Simulation summary

With DFT-r2SCAN, we obtain for tetragonal NbRh₂Ti (P4/mmm) a computed band gap of 0.00 eV.
With DFT-r2SCAN, we obtain for tetragonal BFe₁₄La₂ (P4₂/mnm) a computed band gap of 0.00 eV.
With DFT-HSE06, we obtain for orthorhombic O₈PaPuZn₂ (Cmmm) a computed band gap of 2.13 eV.
With DFT-r2SCAN, we obtain for monoclinic Au₂Cs₂OTl₂ (C2/m) a computed band gap of 0.00 eV.
With GW (G₀W₀@r²SCAN), we obtain for rhombohedral O₁₁Ta₂W₂ (R3̄m) a computed band gap of 4.83 eV.
Calculations on tetragonal IPdTe (P4₂/mmc) with DFT-HSE06 yield a computed band gap of 0.00 eV.
When Tm2S3 (cubic) is measured, the band gap is 2.43 eV. With DFT-HSE06, we obtain for Tm2S3 (R-3c) (remark: 4f levels left out) a computed band gap of 3.48 eV.
Calculations on orthorhombic S₄Sr₂V (Pnma) with DFT-r2SCAN yield a computed band gap of 0.00 eV.